formula & case & method & remark & result \\
\hline
Ni(CH$_{2}$CHCH$_{2}$)$_{2}$/NiSi$_{2}$(111) (Si-terminated, Si precoverage 15.6 nm⁻²) & supercell area of 1.15 nm² & RPBE//rev-vdW-DF2 & the same calculation in rev-vdW-DF2 missed its lab check on clean surfaces & ΔE$_{ads}$ (negative for stable adsorption) -0.54 eV; coverage-induced change in adsorption energy from the clean surface (positive if weaker) 0.98 eV \\
oxygen vacancy in amorphous mixed Ga–Zn oxide, metal ratio Ga:Zn = 1:5 & structure 6, 150 atoms per cell & HSE06 + transition-state theory with r2SCAN prefactors & a learned potential made the glass; not checked against measurements; corrected for the glass's own relaxation & log10 D (cm²/s) at 100 °C, q = +2 -21.8; log10 D (cm²/s) at 200 °C, q = +2 -17.0; log10 D (cm²/s) at 300 °C, q = +2 -13.9; log10 D (cm²/s) at 400 °C, q = +2 -11.7 \\